Calculated properties

Cd₄KSb₃ [P4/mmm] was studied in LDA, where its elastic constant C44 equals 0.57 GPa, its isotropic Poisson ratio (VRH) equals 0.439, its polycrystalline P-wave velocity equals 2.501 km/s, its shear sound speed (polycrystalline) equals 0.826 km/s and its Debye temperature Θ_D from the average sound velocity equals 91.85 K. Within rVV10, GeBiTe₃ [P3̄1m] is found to have an elastic constant C44 of 12.33 GPa and an isotropic Poisson ratio (VRH) of 0.289. Within PET-OMat-S+D3(BJ) (machine-learned potential), Zn₂HgMg₃Te₆ [P3m1] is found to have an elastic constant C44 of 10.47 GPa, an isotropic Poisson ratio (VRH) of 0.356, a polycrystalline P-wave velocity of 3.353 km/s, a shear sound speed (polycrystalline) of 1.587 km/s and a Debye temperature Θ_D from the average sound velocity of 167.9 K. GaNaH [R3̄m] was studied in MACE-MPA-0 (machine-learned potential), where its elastic constant C44 equals 20.78 GPa, its isotropic Poisson ratio (VRH) equals 0.259, its polycrystalline P-wave velocity equals 4.211 km/s, its shear sound speed (polycrystalline) equals 2.402 km/s and its Debye temperature Θ_D from the average sound velocity equals 307.8 K.